Computed values

At the PBE0@PBE level, Y3BiO4Se2 [Amm2] (+0.5% biaxial strain in the (010) plane) (remark: doubtful: the k-points may have missed a band edge, or a crossing of bands) shows a calculated band gap of 3.3 eV.

According to DFT-LDA, RuTa3O8 [Cm] (at 6 GPa) has a volume of 12 Å³/atom.

At the GGA-PBEsol level, ilmenite SnCdO3 shows a mean electron mass of 0.16 m_e.

According to DFT-LDA, B32 ZnLi has a lowest optical phonon at the zone centre (negative if imaginary) of 181.3 cm⁻¹.